La8P3Se5 in No. 166 by r2SCAN+rVV10 => elastic shear modulus 42.1 GPa, E-modulus 106 GPa, Poisson's ratio ν 0.27, volumetric mass density 5.94 g cm⁻³, incompressibility K 75.7 GPa, Ranganathan–Ostoja-Starzewski anisotropy index 1.6
Na2AgGdBr6 in C2 by r2SCAN+rVV10 => valence band effective density of states Nv at 300 K 1.6e+20 cm⁻³, energy offset ΔE to the next same-spin valence band 0.26 eV, splitting between the highest spin-up and highest spin-down valence states 0.02 eV
Mg3Ni3O8Pt in No. 166 by r2SCAN+U => bulk elastic modulus 161 GPa
BaO3Zn2 in No. 71 by r2SCAN => Bader partial charge averaged over Ba sites 1.55 e, Bader partial charge averaged over Zn sites 1.26 e, Bader partial charge averaged over O sites -1.36 e
Ge2Ir2La in No. 129 by r2SCAN => real part of the relative permittivity at 633 nm 0.80, ε2 at 633 nm 17
Al4SnSe7 in Pmn21 by r2SCAN+rVV10 => volume 26.6 Å³ per atom
GeMg2Pt2 in No. 15 by r2SCAN => magnitude of the Ge quadrupole coupling constant 31.7 MHz, highest-frequency Ge NQR line 5.18 MHz
AgF8Li2Pb in No. 65 by HSE06 => highest Ag on-site moment magnitude within atom-centered spheres 0.60 μ_B, highest F on-site moment magnitude within atom-centered spheres 0.11 μ_B
Ba6I3Po2Sb in No. 12 by r2SCAN+rVV10 => Ba 5p orbital occupancy per atom 6.0, barycentre of the filled part of the Ba 5p band referenced to the Fermi energy -15.05 eV, Sb 5s orbital occupancy per atom 1.8, barycentre of the filled part of the Sb 5s band referenced to the Fermi energy -8.97 eV, Sb 5p orbital occupancy per atom 5.0, barycentre of the filled part of the Sb 5p band referenced to the Fermi energy -2.14 eV
Ca2O6RhSn in No. 14 by r2SCAN => Bader partial charge averaged over Ca sites 1.60 e, Bader partial charge averaged over Rh sites 1.64 e, Bader partial charge averaged over Sn sites 2.53 e, Bader partial charge averaged over O sites -1.23 e
AuO6Se2Sr in No. 15 by r2SCAN shifted to the HSE06 gap => theoretical absorption edge offset above Eg 0.04 eV, energy at which direct absorption first reaches 10 per micrometre 2.37 eV, absorption coefficient at 589 nm from direct transitions 0.00 per μm, photovoltaic efficiency limit of a 0.5 μm film from direct optical transitions 3.7 %
Sc6Co2Bi in Immm by r2SCAN => Bader partial charge averaged over Sc sites 1.13 e, Bader partial charge averaged over Co sites -2.39 e, Bader partial charge averaged over Bi sites -1.98 e